First-principles data

Q: What does RPBE give for Y2Ru3Ni (R-3m) (+2% biaxial strain in the (11-20) plane)?
A: The calculated band gap is 0.00 eV.

Task: estimate the SCAN result for PdCo<sub>3</sub> (P-6m2, no. 187).
Answer: magnetic moment 1.44 μB per atom

Q: What does DFT (PBEsol) give for ordered In<sub>0.625</sub>Al<sub>0.375</sub>P (R3m, no. 160) (R3m order with 12% unlike pairs)?
A: The density is 3.992 g/cm³, the mean distance to the nearest neighbour is 2.452 Å, the lattice constant a is 4.046 Å and the lattice constant c is 79.45 Å.

Q: What does DFT (PBE) give for TiSnSi2O8 (P3) (P3 order with 88% unlike pairs)?
A: The formation energy is -2.48 eV per atom.